First-principles data

Compound	System	Functional	Remark	Initial-state ΔBE(In 1s) vs. the In mean in the defect-free film [eV]	In 1s binding energy shift in the initial-state approximation, relative to the same atom without the defect [eV]
amorphous InGaZnO4	In atom (bonded to 5 O; to 6 O without the defect; 2.41 Å from the defect) at an O vacancy (charge 0; the missing O was bonded to 1 In, 1 Ga and 1 Zn; nearest metals Ga at 1.7 Å, Zn at 1.8 Å, In at 2.4 Å, Zn at 3.2 Å and In at 3.4 Å)	r²SCAN	not checked against measurements; a learned potential made the glass; with the core hole its sign may differ	0.22	0.57